Simulation summary

zinc-blende SiGe, Ag_{Si}, an ordered alloy, charge 0, spin 1/2, about Cs symmetry, nucleus: Ge with 3 Si at 2.38 to 2.40 Å and 1 Ag at 2.54 Å, with the most spin, mean of 2 alike by PBEsol on HSE06 geometries (remark: not the lowest state that a search found; not HSE06's ground state; may be spin-contaminated; sensitive to the k-mesh; rough, as it's sensitive to the k-mesh; the isotropic part lacks core polarization) → isotropic ⁷³Ge hyperfine coupling a -28.5 MHz, axial ⁷³Ge hyperfine coupling b (A∥ = a + 2b) -8.48 MHz
Ge dangling bond backed by two Ge atoms and one Si atom near the interface of SiO2 on Si0.25Ge0.75(001) at its own lattice constant, 0.5 Å into the Si0.25Ge0.75 from interface 2, total charge 0, reaction: Ge-H + HF → Ge-F + H2 by HISS (remark: one path at one site in one model; the products have a lower arrangement; not checked against measurements) → energy of the final state relative to the neutral passivated site alone and HF in the gas 0.58 eV